[r2SCAN meta-GGA] tetragonal In2Mg4Y (P4_2/mnm, #136): mean Bader charge (Y) = 1.56 e, mean Bader charge (Mg) = 1.15 e, mean Bader charge (In) = -3.08 e
[r2SCAN meta-GGA] AgAs2 (P21/c): volume = 23 Å³/atom
[r2SCAN meta-GGA] Zn2SiAs3 (Imm2): shear modulus = 36.2 GPa, Young's modulus = 92.8 GPa, Poisson ratio = 0.28, density = 4.93 g/cm³, hydrostatic bulk modulus = 70.4 GPa, universal anisotropy index = 0.82
[r2SCAN meta-GGA] orthorhombic In2RhMg8 (Immm, #71): mean Bader basin volume (Mg) = 8.2 Å³, mean Bader basin volume (Rh) = 61.2 Å³, mean Bader basin volume (In) = 52.8 Å³
[r2SCAN+rVV10] Rb2Li2US4 (C2/m): quadrupole coupling size (Li) = 0.042 MHz, highest NQR line (Li) = 0.023 MHz
[r2SCAN+U] orthorhombic FeGdKO3 (Cmcm, #63): energy of formation = -2.4 eV/atom
[r2SCAN+rVV10 shifted to the HSE06 gap] hexagonal HoNdH2Cl4 (P-6m2, #187) (remark: 4f levels left out): onset of direct absorption at 1 per μm = 5.10 eV, computed onset above band gap = 0.00 eV, onset of direct absorption at 10 per μm = 5.54 eV, direct absorption at 589 nm = 0.00 per μm, efficiency of an ideal solar cell 0.5 μm thick by direct absorption = 0.0 %
[r2SCAN meta-GGA] tetragonal BiSn3Ni12 (P4/mmm, #123): resistivity times mean free path along worst axis = 50.0 ×10⁻¹⁶ Ω m²
[r2SCAN shifted to the HSE06 gap] orthorhombic Bi2YbS4 (Pnma, #62): computed onset above band gap = 0.08 eV, onset of direct absorption at 10 per μm = 1.26 eV, direct absorption at 589 nm = 18 per μm, efficiency of an ideal solar cell 0.5 μm thick by direct absorption = 30.6 %
[r2SCAN meta-GGA] tetragonal YLaS2 (P4/mmm, #123): width of hyperbolic range = 0.00 eV, mean interband ε2 from 800 to 2500 nm = 3.2
[r2SCAN meta-GGA] Ca2Rh3Ir (P63/mmc): interband ε2 (0.5 eV) = 46, interband ε2 (0.75 eV) = 55, interband ε2 (1 eV) = 47, interband ε2 (1.25 eV) = 38, interband ε2 (1.5 eV) = 29, interband ε2 (2 eV) = 20
[r2SCAN meta-GGA] monoclinic Sc4AsTeSe2 (P2/m, #10): mean Bader charge (Sc) = 1.59 e, mean Bader charge (As) = -1.90 e, mean Bader charge (Te) = -1.36 e, mean Bader charge (Se) = -1.55 e
[r2SCAN+U+rVV10] monoclinic FePbCl5 (C2/c, #15): nearest neighbours (Fe–Cl) = 2.21 Å, nearest neighbours (Pb–Cl) = 2.76 Å
[r2SCAN+rVV10] Hg2SeBrCl (C2/m): mean electron mass = 0.30 m_e
[r2SCAN meta-GGA] orthorhombic CuRhLaCa (Amm2, #38): wavelength (dip in reflectance) = 420 nm, reflectance (dip in reflectance) = 47 %
[r2SCAN meta-GGA] tetragonal In6NiSr (P4/mmm, #123): plasma frequency = 5.05 eV, rms Fermi velocity = 8.72 ×10⁵ m/s, resistivity times mean free path = 18.0 ×10⁻¹⁶ Ω m², lowest plasma frequency = 4.30 eV, highest plasma frequency = 5.39 eV, resistivity times mean free path along best axis = 15.9 ×10⁻¹⁶ Ω m²
[r2SCAN+U] orthorhombic Fe2MgF6 (Pnnm, #58): volume = 12 Å³/atom
[r2SCAN+rVV10] orthorhombic Al4InSe7 (Pmn2_1, #31): distance to the next valence band of its spin = 0.00 eV
[r2SCAN meta-GGA] monoclinic RhAlLi4O6 (C2, #5): volume = 8 Å³/atom
[r2SCAN+rVV10] monoclinic TcCs2Br4Cl2 (C2/m, #12): hole mass (along c) = 4.2 m_e, hole mass (along a) = 4.8 m_e, hole mass (along b) = 7.9 m_e
[r2SCAN meta-GGA] rhombohedral AmSb5O12 (R-3m, #166): hole mass (in the ab plane) = 31 m_e, hole mass (along c) = 25 m_e
[r2SCAN+rVV10] orthorhombic GaNaTeS (I2_12_12_1, #24): mean electron mass = 0.27 m_e
[r2SCAN meta-GGA] orthorhombic Ga6Zn6Y (Immm, #71): reflectance (450 nm) = 77 %, reflectance (550 nm) = 76 %, reflectance (633 nm) = 77 %, reflectance (650 nm) = 77 %
[r2SCAN meta-GGA] orthorhombic Pd2Ni2La3Si4 (Immm, #71): nearest neighbours (Ni–Si) = 2.31 Å, nearest neighbours (Pd–Si) = 2.50 Å, nearest neighbours (La–Si) = 3.11 Å, nearest neighbours (La–Ni) = 3.18 Å